Calculated properties

Ru₂IrO₆(0001) slab (space group P3̄m1), 8.2 Å thick layer; HSE06; electron work function: 5.57 eV
Cu₂P(111) slab (space group Fm3̄m), 6.2 Å thick layer; BLYP; electron work function: 4.76 eV
CaZr4Zn5 (space group P4/mmm), (101) surface, 9.9 Å film; r²SCAN; electron work function: 3.67 eV
MoCo₈(001) slab (space group I4/mmm), 7.0 Å thick layer; BEEF-vdW (remark: doubtful); electron work function: 4.75 eV